Simulation summary

crystal, symmetry, method, result
Ba4Nd2Cu2O9, P-4n2, r2SCAN+U, electric field gradient V_zz at Ba -13.0 ×10²¹ V/m²; (V_xx − V_yy)/V_zz at the Ba site 0.79; magnitude of C_Q(Ba) 74.2 MHz; highest Ba NQR frequency 40.8 MHz; electric field gradient V_zz at Cu -7.63 ×10²¹ V/m²; (V_xx − V_yy)/V_zz at the Cu site 0.06
Mg8Pd2In, C2/m, DFT-r2SCAN, electric field gradient V_zz at Pd -1.10 ×10²¹ V/m²; (V_xx − V_yy)/V_zz at the Pd site 0.02; magnitude of C_Q(Pd) 17.6 MHz; highest Pd NQR frequency 5.28 MHz; electric field gradient V_zz at In 3.30 ×10²¹ V/m²; (V_xx − V_yy)/V_zz at the In site 0.34